Calculated properties

According to MS-B86bl, KAt (P63/mmc) has a volume of 67 Å³/atom.
At the MACE-MPA-0 (machine-learned potential) level, Sr4Sn3O10 (I4/mmm) shows a lowest optical phonon at the zone centre (negative if imaginary) of 45.90 cm⁻¹.
According to DFT-PBEsol, ordered PbS0.5Se0.5 (P4/mmm) has a formation energy of -0.5 eV/atom.
At the SevenNet-l3i5 (machine-learned potential) level, ZrMnGe (I4/mmm) (uniaxial [001] strain of +1.5%) shows an energy relative to the unstrained cell of 1.283 meV/atom and a uniaxial stress, positive in tension of 1.648 GPa.
At the MACE-MPA-0 (machine-learned potential) level, LaNi4Pb (Cmmm) (remark: without LO-TO splitting) shows a highest zone-center phonon frequency of 231 cm-1.
At the DFT-r2SCAN level, La4Al2O (I4/mmm) (under +1.2% shear between [110] and [001]) shows a density of states within about 0.2 eV of the Fermi level of 0.689 states/eV per atom, an energy relative to the unstrained cell of 0.180 meV/atom and a shear stress of 0.164 GPa.
According to DFT-PBEsol, Ni6HfGe4 (P-6m2) has a lowest optical phonon at the zone centre (negative if imaginary) of 75.93 cm⁻¹.
According to SevenNet-0 (machine-learned potential), RbSbF4 (C2) has a formation energy of -2.5 eV/atom.
At the DFT-PBEsol level, Ca2PdH4 (I4/mmm) shows a mean electron effective mass of 0.20 m_e.
At the DFT (LDA) level, a sheet of Sn2SeTe (-1% biaxial strain in its plane) shows an ionization energy of 4.4 eV.
At the DFT-r2SCAN level, LiTiPt6 (P4/mmm) shows a volume of 15 Å³/atom.
According to DFT-r2SCAN, TiMnCrO6 (P312) (remark: not the ground state) has a volume of 10 Å³/atom.
According to DFT-r2SCAN, Co3CuN (Pm-3m) has an elastic constant C44 of 75.91 GPa, a largest spin moment on one atom of 1.644 μB, a Poisson's ratio (Hill average) of 0.297, a longitudinal speed of sound in a polycrystal of 6.497 km/s, a transverse speed of sound in a polycrystal of 3.488 km/s and an elastic Debye temperature of 532.5 K.
According to DFT-PBEsol, HfZrNi8As4 (Cmmm) (+1% biaxial strain in the (100) plane) has a volume of 13 Å³/atom.
According to DFT-HSE06, YBiO2Se (Cmcm) has a volume of 18 Å³/atom.
According to DFT (LDA), C4F6 (R-3m) (under an applied pressure of 4.5 GPa) (remark: doubtful) has a hole mass (harmonic mean over directions) of 4.750 m_e.
At the N12 level, FeB-type TiSi shows a density of states within about 0.2 eV of the Fermi level of 0.324 states/eV per atom.
At the DFT (LDA) level, Ca4Au3Sb (I4/mmm) shows a volume of 23 Å³/atom.
According to BEEF-vdW, Pd8SeS (P-4) (+1.6% uniaxial strain along [100], other dimensions held) has a density of states within about 0.2 eV of the Fermi level of 0.521 states/eV per atom.
At the DFT-PBEsol level, ordered Ta0.5Nb0.5B2 (Pmmm) shows a calculated band gap of 0.0 eV.
According to DFT-HSE06, CuCNS (P6_3mc) has a mean electron effective mass of 0.79 m_e.
At the WC level, NaCuSe (P6_3/mmc) shows an elastic constant C33 of 39.14 GPa, an elastic constant C44 of 16.70 GPa, a Poisson's ratio (Hill average) of 0.267, a longitudinal speed of sound in a polycrystal of 4.099 km/s, a transverse speed of sound in a polycrystal of 2.313 km/s and an elastic Debye temperature of 281.8 K.
At the DFT-r2SCAN level, In2Ga4P3Sb3 (P3m1) (lattice parameters set to In2Al4P3Sb3 values) shows a calculated band gap of 0.0 eV.
At the DFT-HSE06 level, BaSrPbF6 (Imm2) (uniaxial [100] strain of +2%) shows a longest distance from Sr to its first shell of neighbours of 2.592 Å and a mean transverse strain of -0.566 %.
At the DFT-r2SCAN level, Ta2Al3 (Cmcm) (at 20 GPa) shows a volume of 15 Å³/atom.
At the rev-vdW-DF2 level, MnRhCl6 (C2) (uud state) shows a net magnetic moment of 0.2 μB/atom.
At the HSE06+BSE level, titanite-type CaGe2O5 (C2/c) (under an applied pressure of 8 GPa) shows a reflectance at 589 nm of 10.33 % and a refractive index at 589 nm of 1.947.
According to DFT-r2SCAN, PbMg2Se2Te (Immm) has a formation energy of -1.0 eV/atom.
At the DFT (LDA) level, Co2Si (P6_3/mmc) shows a density of states within about 0.2 eV of the Fermi level of 0.907 states/eV per atom.
At the DFT-HSE06 level, Sc5Co4Si (P4/mmm) shows a volume of 17 Å³/atom.
According to DFT-PBEsol, PtCu3 (Pm-3m) (+2% biaxial strain in the (110) plane) has a density of states within about 0.2 eV of the Fermi level of 0.477 states/eV per atom, an energy relative to the unstrained cell of 8.983 meV/atom and a mean in-plane stress, positive in tension of 5.902 GPa.
At the DFT-r2SCAN level, 211 MAX phase Zr2AlC shows a bulk modulus of 131 GPa.